{"compound": "InGaZnO4 quenched into the amorphous state at 270 K ps⁻¹", "system": "Ga atom (with a share of the trapped electrons; neighbours O at 1.86, 1.87 and 1.95 Å; nearest metal Zn at 2.64 Å; 1.52 Å from the defect) at an O vacancy (charge 0; the missing O was bonded to 1 In, 2 Ga and 1 Zn; nearest metals Ga at 1.5 Å, Zn at 1.7 Å, Ga at 2.4 Å, In at 2.5 Å and In at 3.5 Å)", "method": "LAK on r2SCAN geometries", "remark": "such values missed their lab check; a learned potential made the glass", "C_Q(⁷¹Ga) [MHz]": 17.8, "asymmetry parameter η of the electric field gradient tensor": 0.17}